* AgCuO₃Sb [#7]: BEEF-vdW electron effective mass 1.97 electron masses
* ordered Mg₀.₂₅Cd₀.₇₅Se₀.₂₅Te₀.₇₅ [#156]: MN15-L electron effective mass 0.14 electron masses